Simulation summary

According to ωB97X-D3(BJ), the transition state of the gas-phase ligand exchange Ni(CH2CHCH2)Cp + SiCl(CH3)3 → NiCpCl + Si(CH2CHCH2)(CH3)3 (on the triplet potential energy surface) has a Ni-C distance (breaking bond) of 2.13 Å, a Ni-C Mayer bond order (breaking bond) of 1.26, a Si-Cl distance (breaking bond) of 2.36 Å, a Si-Cl Mayer bond order (breaking bond) of 0.58, a Ni-Cl distance (forming bond) of 2.34 Å and a Ni-Cl Mayer bond order (forming bond) of 0.52.
According to ωB97X-D3(BJ), the reactant complex of the gas-phase ligand exchange Ni(EtCp)2 + AlCl3 → Ni(EtCp)Cl + Al(EtCp)Cl2 (S = 1) has a Ni-C distance (bond that the reaction breaks) of 2.20 Å, a Ni-C Mayer bond order (bond that the reaction breaks) of 1.61, a Al-Cl distance (bond that the reaction breaks) of 2.11 Å, a Al-Cl Mayer bond order (bond that the reaction breaks) of 1.15, a Ni-Cl distance (bond that the reaction forms) of 5.09 Å and a Ni-Cl Mayer bond order (bond that the reaction forms) of 0.00.
According to ωB97X-D3(BJ), the gas-phase protolysis Ni(CH2CHCH2)Cp + CH3CH(CH3)OH → Ni(CH3CH(CH3)O)Cp + CH3CHCH2 has a Ni-C distance (reacting bond in the first reactant) of 1.94 Å, a Ni-C Mayer bond order (reacting bond in the first reactant) of 1.96, a Hirshfeld charge on the Ni in the first reactant of 0.10 e, a H-O distance (reacting bond in the second reactant) of 0.96 Å and a H-O Mayer bond order (reacting bond in the second reactant) of 0.98.
According to ωB97X-D3(BJ), the Ni(CH$_2$CHCH$_2$)$_2$ + SiCl(CH$_3$)$_3$ → Ni(CH$_2$CHCH$_2$)Cl + Si(CH$_2$CHCH$_2$)(CH$_3$)$_3$ ligand-exchange transition state in the gas phase (on the singlet potential energy surface) has a Ni-C distance (breaking bond) of 1.95 Å, a Ni-C Mayer bond order (breaking bond) of 1.02, a Si-Cl distance (breaking bond) of 2.28 Å, a Si-Cl Mayer bond order (breaking bond) of 0.65, a Ni-Cl distance (forming bond) of 2.21 Å and a Ni-Cl Mayer bond order (forming bond) of 0.55.
At the ωB97X-D3(BJ) level, the reactant complex of the gas-phase protolysis Ni(EtCp)2 + N2H4 → Ni(NH2NH)(EtCp) + EtCpH (triplet; EtCpH: 1-ethylcyclopentadiene) shows a Ni-C distance (bond that the reaction breaks) of 2.18 Å, a Ni-C Mayer bond order (bond that the reaction breaks) of 1.94, a H-N distance (bond that the reaction breaks) of 1.01 Å, a H-N Mayer bond order (bond that the reaction breaks) of 0.97, a Ni-N distance (bond that the reaction forms) of 3.94 Å and a Ni-N Mayer bond order (bond that the reaction forms) of 0.00.